{"compound": "tetragonal HfZr2NbN4", "space_group": "P4/mmm", "system": "(110) facet, thickness t = 9.0 Å", "method": "HSE03", "electron work function [eV]": 2.2}
{"compound": "ZrTi4", "space_group": "I4/m", "system": "(100) surface, 13.1 Å film", "method": "HSE06 hybrid DFT", "electron work function [eV]": 3.6}
{"compound": "rhombohedral CaRhSb2", "space_group": "R3m", "system": "(11-20) facet, thickness t = 6.4 Å", "method": "r2SCAN meta-GGA", "electron work function [eV]": 3.8}
{"compound": "orthorhombic PtAu4Ag", "space_group": "Cmc21", "system": "(010) facet, thickness t = 22.1 Å", "method": "GGA-PBEsol", "remark": "doubtful: the cells may differ in a second way, such as a distortion that only some of them made, so their differences needn't come from the stated change", "electron work function [eV]": 5.1}